Simulation summary

MgI₂(0001) deposited on BaMg₂Sb₂(0001)
functional: r2SCAN+rVV10 with HSE06 band edges
valence-band edge of the film above that of the substrate: -2.93 eV
conduction-band edge of the film above that of the substrate: 0.0452 eV

ThO₂(110)/rhombohedral LaAlO₃(10-14) junction
functional: r2SCAN+rVV10
ideal work of separation: 1.36 J/m²
smallest cross-interface atomic separation: 2.37 Å
interfacial dipole: -2.03 eV

Pa-3 FeS2(100) on Pnnm FeP2(101)
functional: r2SCAN+rVV10
ideal work of separation: 2.83 J/m²
smallest cross-interface atomic separation: 2.15 Å
interfacial dipole: -0.268 eV

bilayer Au₂S
functional: r2SCAN+rVV10
interlayer normal stiffness: 69.3 GPa/nm
tangential interface stiffness (Kt): 6.56 GPa/nm
vertical distance between the layers' facing surface atoms: 1.62 Å

Fm-3m CdF2(111) on P63/mmc MoSe2(0001)
functional: r2SCAN+rVV10 with HSE06 band edges
valence-band edge of the film above that of the substrate: -3.76 eV
conduction-band edge of the film above that of the substrate: 0.0619 eV

NaTa₀.₅Sb₀.₅O₃/PbTiO₃ heterojunction on NdGaO₃(001)
functional: a dielectric-dependent hybrid + SOC
valence-band edge of the first layer above that of the second layer: -1.99 eV
calculated energy gap of the first layer: 5.50 eV
calculated energy gap of the second layer: 2.31 eV

Ni(110)/FeB(110) junction
functional: r2SCAN+rVV10
ideal work of separation: 4.95 J/m²
smallest cross-interface atomic separation: 1.90 Å
Φ(film) − Φ(substrate): -0.522 eV

Nb(110)/ZrN(110)
functional: r2SCAN+rVV10
ideal work of separation: 3.79 J/m²
min(W_sep, 2γ_metal): 3.79 J/m²
Young contact angle θY: 58.2 degrees
metal–substrate distance: 2.33 Å

Pd3Ta on amorphous ZrO2
functional: r²SCAN
remark: a learned potential made the glass
workfunction of the detached gate metal: 4.50 eV
work of adhesion Wad for rigid separation: 1.74 J/m²

TlS (111) surface (space group Fm-3m)
functional: r²SCAN
workfunction: 4.03 eV

MoSeS/PtTeS bilayer
functional: HSE06 with r2SCAN's spin-orbit shift
calculated energy gap of the bottom layer: 1.23 eV
calculated energy gap of the top layer: 1.94 eV

AlSb(001) covered by Ba
functional: r²SCAN
γ_int: -2.53 J/m²